Calculated properties

Crystal, Symmetry, Case, Theory, Electrons' deformation potential [eV]
In4Se3S, No. 186, -, "strained cells' levels (r²SCAN, without spin-orbit coupling)", 3.7
IrLaO3, No. 62, -, "strained cells' levels (r²SCAN, without spin-orbit coupling)", 5.5
Sr4Cu2O7, P21/c, -, "strained cells' levels (r²SCAN, without spin-orbit coupling)", 0.6
Al2Te2Se, No. 9, "temperature: 600, bands: hse06, carriers: electrons, doping: 19", "strained cells' levels (r²SCAN, without spin-orbit coupling)", 1.7
LuAsO4, No. 141, -, "strained cells' levels (r²SCAN, without spin-orbit coupling)", 5.0
As2Te2S, R-3m, -, "strained cells' levels (r²SCAN, without spin-orbit coupling)", 4.9
Y2BaTe4, No. 62, -, "strained cells' levels (r²SCAN, without spin-orbit coupling)", 3.0
CdCu2SiTe2Se2, No. 5, "temperature: 600, bands: hse06, carriers: electrons, doping: 19", "strained cells' levels (r²SCAN, without spin-orbit coupling)", 5.9
SnGe4Te4Se, R3m, -, "strained cells' levels (r²SCAN, without spin-orbit coupling)", 3.1
MgBiO3, No. 146, -, "strained cells' levels (r²SCAN, without spin-orbit coupling)", 2.4
GaLiTeS, No. 33, "temperature: 600, bands: hse06, carriers: electrons, doping: 19", "strained cells' levels (r²SCAN, without spin-orbit coupling)", 1.4
Mg2BaS3, No. 71, -, "strained cells' levels (r²SCAN, without spin-orbit coupling)", 3.3
Mg4Se3S, No. 160, -, "strained cells' levels (r²SCAN, without spin-orbit coupling)", 2.9
SnCaSr, No. 62, -, "strained cells' levels (r²SCAN, without spin-orbit coupling)", 2.5
HgGeN2, Pna21, -, "strained cells' levels (r²SCAN, without spin-orbit coupling)", 5.2
Zn2MgTe3, No. 9, -, "strained cells' levels (r²SCAN, without spin-orbit coupling)", 5.9